Computed values

Sr₂Ti₃O₈ in Cmmm | DFT (r2SCAN) | magnetic moment: 0.00 μB/atom
LiSr2Fe2N3 in C2/c | DFT (r2SCAN) | maximum local magnetic moment: 2.44 μB | magnetisation μ_0M: 0.00 T | energy advantage of parallel spin alignment over the best alternative arrangement: -423 meV per magnetic atom
Zn2SnGeN4 in Pmn21 | r2SCANh | theoretical direct gap E_g^dir: 1.80 eV | theoretical E_g (with SOC): 1.80 eV | crystal density: 6.41 g/cm3 | energy relative to competing phases: 11 meV per atom
(211) Hf₂Pd surface in I4/mcm | DFT (r2SCAN) | γ_surf: 1.79 J/m^2
Zn2Sn3O8 in P4332 | DFT (r2SCAN) | magnetic moment: 0.00 μB/atom
LaAuCd in P6̄2m | DFT-PBEsol | magnetic moment: 0.00 μB/atom
MgTi₂O₄ in P4₁ | r2SCAN+U | formation energy: -3.13 eV/atom
MgAl2Te2S2 in R-3m | r2SCAN+rVV10 | crystal density: 3.62 g/cm3 | energy relative to competing phases: 11 meV per atom | crystal binding energy relative to isolated atoms: 3.96 eV/atom
wurtzite GaP in P63mc | derived from AMSET without the carriers' screening of phonons (r2SCAN's bands fitted to HSE06's, with spin-orbit coupling), and from the phonons' Boltzmann equation (r2SCAN+rVV10) | ZT_max (p-type, T = 600 K, κ_ph scaled from 300 K): 0.0352
Bi3AsTe3S3 in R3m | hybrid DFT (HSE06) | theoretical VBM–CBM gap: 0.40 eV
ZnAl10O16 in R3m | r2SCAN0 | crystal density: 4.00 g/cm3 | energy relative to competing phases: 33 meV per atom
CaMg₂As₂ in P3̄m1 | DFT (r2SCAN) | ε_elec from r2SCAN: 7.68